{"formula": "a shorted capacitor of polar (Pca21) Hf0.5Zr0.5O2 (001) between Ni(001) electrodes", "case": "10 cation planes thick, ordered alloy, fcc Ni strained to fit the film, abrupt single-domain model, polarization counted from cubic fluorite", "xc": "PBEsol on r2SCAN+rVV10 geometries", "remark": "not checked against measurements", "internal electric field along the film normal (positive along the polarization) [MV/cm]": 2.0}
{"formula": "t-HfO2(100) (space group P42/nmc) between Ta-terminated TaN(111) electrodes in short circuit", "case": "8 cation planes thick, polar-phase lattice imposed, pseudocubic Miller indices, fourfold axis in the interface plane along the polar phase's long axis, rock-salt TaN strained to the film, atomically sharp single-domain model", "xc": "TASK on r2SCAN+rVV10 geometries", "remark": "not checked against measurements; an electrode reconstructed", "through-thickness electric field in the film (absolute value) [MV/cm]": 0.1}
{"formula": "T-phase (P4mm) KNbO3 (001) layer between two grounded Au (001) contacts", "case": "16 cation layers, NbO2-terminated bottom and KO-terminated top, fcc Au strained to match the film, abrupt interfaces, single domain, polarization up after spontaneous reversal from down", "xc": "RPBE on r2SCAN+rVV10 geometries", "remark": "not checked against measurements; sensitive to the k-mesh; a band edge is near the Fermi level in r2SCAN+rVV10, so carriers may spill into the film", "internal electric field along the film normal (positive along the polarization) [MV/cm]": 3.9}
{"formula": "shorted parallel-plate capacitor made of (0001)-oriented WZ Al0.67Sc0.33N and (111)-oriented, titanium-terminated TiN electrodes", "case": "8 cation planes thick, ordered alloy with zigzag chains of the rarer cation, rock-salt TiN strained to fit the film, single domain, with 1/3 O added for each outermost cation at its top interface, polarized away from the top interface", "xc": "RPBE on r2SCAN+rVV10 geometries", "remark": "not checked against measurements; the electrode is strained by up to 5.6%; an interface reacted; sensitive to spin; carriers spilled into the film in r2SCAN+rVV10, so barriers and fields reflect a pinned band edge, not the interface", "internal electric field along the film normal (positive along the polarization) [MV/cm]": 10.9}
{"formula": "shorted capacitor of polar (Pca21) Hf0.5Zr0.5O2 (001) on Ti-ended TiN(111) and under RuAl(110)", "case": "8 cation planes thick, ordered alloy, rock-salt TiN and CsCl-type RuAl strained to fit the film, abrupt single-domain model, polarization counted from cubic fluorite, polarized away from the top interface", "xc": "TASK on r2SCAN+rVV10 geometries", "remark": "not checked against measurements; the film became distorted at an interface", "internal electric field along the film normal (positive along the polarization) [MV/cm]": -7.5}
{"formula": "a shorted capacitor of wurtzite AlN (0001) between Ru(0001) electrodes", "case": "8 cation planes thick, hcp Ru strained to fit the film, abrupt single-domain model, with 1/3 N removed for each outermost cation at its top interface, polarized away from the top interface", "xc": "r2SCAN+rVV10", "remark": "not checked against measurements", "internal electric field along the film normal (positive along the polarization) [MV/cm]": 4.5}
{"formula": "short-circuited Ir(111)/Hf0.5Zr0.5O2(111)/Ir(111) capacitor with the film in the ferroelectric Pca2_1 phase", "case": "6 cation planes thick, ordered alloy, fcc Ir strained to fit the film, abrupt single-domain model, polarization counted from cubic fluorite, with 1/2 O removed for each outermost cation at its top interface, polarized toward the top interface", "xc": "TASK on r2SCAN+rVV10 geometries", "remark": "not checked against measurements", "internal electric field along the film normal (positive along the polarization) [MV/cm]": -1.0}
{"formula": "short-circuited W(110)/Hf0.5Zr0.5O2(001)/W(110) capacitor with a polar Pca2_1 film", "case": "8 cation monolayers, chemically ordered alloy, epitaxially strained bcc W, ideal abrupt monodomain, nonpolar reference cubic fluorite, Mo substituted for the electrode metal in the plane next to the film at the top interface, P pointing toward the bottom, away from the top interface", "xc": "PBEsol on r2SCAN+rVV10 geometries", "remark": "not checked against measurements", "internal electric field along the film normal (positive along the polarization) [MV/cm]": 2.2}
{"formula": "a shorted capacitor of polar (Pca21) HfO2 (001) between Ti-ended TiN(111) electrodes", "case": "8 cation planes thick, rock-salt TiN strained to fit the film, abrupt single-domain model, polarization counted from cubic fluorite, with 1/2 O added and 1/2 H added for each outermost cation at its top interface, polarized away from the top interface", "xc": "LDA on r2SCAN+rVV10 geometries", "remark": "not checked against measurements", "internal electric field along the film normal (positive along the polarization) [MV/cm]": 0.8}
{"formula": "ferroelectric orthorhombic (Pca2_1) ZrO2(001) sandwiched between RuAl(110) electrodes under short-circuit conditions", "case": "8 cation layers thick, CsCl-type RuAl strained to match the film, abrupt interfaces, single domain, polarization referenced to cubic fluorite", "xc": "r2SCAN+rVV10", "remark": "not checked against measurements", "internal electric field along the film normal (positive along the polarization) [MV/cm]": 2.2}
{"formula": "a shorted capacitor of polar (Pca21) HfO2 (001) between Mo(110) electrodes", "case": "8 cation planes thick, bcc Mo strained to fit the film, abrupt single-domain model, polarization counted from cubic fluorite, with 1/2 O removed and 1/2 N added for each outermost cation at its top interface, polarized away from the top interface", "xc": "r2SCAN+rVV10", "remark": "not checked against measurements", "internal electric field along the film normal (positive along the polarization) [MV/cm]": 1.6}
{"formula": "polar Pca2_1 Hf0.5Zr0.5O2(001) slab between the Ti faces of two TiC(111) electrodes shorted together", "case": "thickness: 8 cation planes, alloy: ordered, electrodes: TiC (B1) strained to the film, model: abrupt single-domain, P reference: cubic fluorite", "xc": "PBEsol on r2SCAN+rVV10 geometries", "remark": "not checked against measurements; the film became distorted at an interface", "internal electric field along the film normal (positive along the polarization) [MV/cm]": -2.4}
{"formula": "polar Pca2_1 ZrO2(001) slab between the Ti faces of two TiN(111) electrodes shorted together", "case": "8 cation planes thick, rock-salt TiN strained to fit the film, abrupt single-domain model, polarization counted from cubic fluorite, with 1/2 O removed and 1/2 N added for each outermost cation at its top interface, polarized away from the top interface", "xc": "r2SCAN+rVV10", "remark": "not checked against measurements; a band edge is near the Fermi level in r2SCAN+rVV10, so carriers may spill into the film", "internal electric field along the film normal (positive along the polarization) [MV/cm]": -4.1}
{"formula": "a shorted capacitor of tetragonal (P4mm) BaTiO3 (001) between Pt(001) electrodes", "case": "17 cation planes thick, ending in TiO2, fcc Pt strained to fit the film, abrupt single-domain model, with Hf in place of all the outermost cations at its top interface, polarized toward the top interface", "xc": "LDA on r2SCAN+rVV10 geometries", "remark": "not checked against measurements; a band edge may be pinned at the Fermi level", "internal electric field along the film normal (positive along the polarization) [MV/cm]": 0.4}
{"formula": "shorted capacitor of wurtzite Al0.67Sc0.33N (0001) between a tungsten (110) bottom electrode and an aluminum (111) top electrode", "case": "8 cation planes thick, ordered alloy with zigzag chains of the rarer cation, bcc W and fcc Al strained to fit the film, abrupt single-domain model, polarized toward the top interface", "xc": "LDA on r2SCAN+rVV10 geometries", "remark": "not checked against measurements", "internal electric field along the film normal (positive along the polarization) [MV/cm]": 0.8}
{"formula": "a shorted capacitor of polar (Pca21) ZrO2 (001) between W(110) electrodes", "case": "8 cation planes thick, bcc W strained to fit the film, abrupt single-domain model, polarization counted from cubic fluorite, with 1/2 O added for each outermost cation at its top interface, polarized away from the top interface", "xc": "LDA on r2SCAN+rVV10 geometries", "remark": "not checked against measurements", "internal electric field along the film normal (positive along the polarization) [MV/cm]": 2.1}
{"formula": "shorted metal/ferroelectric/metal capacitor with P4mm PbTiO3 (001) on SrO-ended SrRuO3(001) (bottom) and under SrO-ended SrMoO3(001) (top)", "case": "17 cation planes thick, ending in TiO2, cubic perovskite SrRuO3 and cubic perovskite SrMoO3 strained to fit the film, abrupt single-domain model, polarized away from the top interface", "xc": "PBEsol on r2SCAN+rVV10 geometries", "remark": "not checked against measurements; carriers spilled into the film in r2SCAN+rVV10, so barriers and fields reflect a pinned band edge, not the interface", "internal electric field along the film normal (positive along the polarization) [MV/cm]": -3.1}
{"formula": "a shorted capacitor of polar (Pca21) ZrO2 (111) between Ru(0001) electrodes", "case": "6 cation planes thick, hcp Ru strained to fit the film, abrupt single-domain model, polarization counted from cubic fluorite, with 1/2 F added for each outermost cation at its top interface, polarized toward the top interface", "xc": "TASK on r2SCAN+rVV10 geometries", "remark": "not checked against measurements; rough, as the potential in the film isn't linear; the film became distorted at an interface", "internal electric field along the film normal (positive along the polarization) [MV/cm]": 1.6}
{"formula": "a shorted capacitor of polar (Pca21) Hf0.5Zr0.5O2 (001) between Mo(110) electrodes", "case": "8 cation planes thick, ordered alloy, bcc Mo strained to fit the film, single domain, polarization counted from cubic fluorite, with Sn in place of all the outermost cations at its top interface, polarized toward the top interface", "xc": "PBEsol on r2SCAN+rVV10 geometries", "remark": "not checked against measurements; an interface reacted", "internal electric field along the film normal (positive along the polarization) [MV/cm]": 1.0}
{"formula": "polar Pca2_1 Hf0.5Zr0.5O2(001) slab between the N faces of two TiN(111) electrodes shorted together", "case": "8 cation planes thick, ordered alloy, rock-salt TiN strained to fit the film, abrupt single-domain model, polarization counted from cubic fluorite, with 1 O removed for each outermost cation at its top interface, polarized toward the top interface", "xc": "PBEsol on r2SCAN+rVV10 geometries", "remark": "not checked against measurements; an electrode reconstructed", "internal electric field along the film normal (positive along the polarization) [MV/cm]": -4.4}
{"formula": "shorted Rh(110)/t-ZrO2(100) (P42/nmc)/Rh(110) capacitor", "case": "8-cation-layer film on the polar-phase lattice, indexed pseudocubically, 4-fold axis in the plane parallel to the polar phase's long axis, fcc Rh coherently strained to the film, sharp interfaces, monodomain", "xc": "RPBE on r2SCAN+rVV10 geometries", "remark": "not checked against measurements", "through-thickness electric field in the film (absolute value) [MV/cm]": 0.0}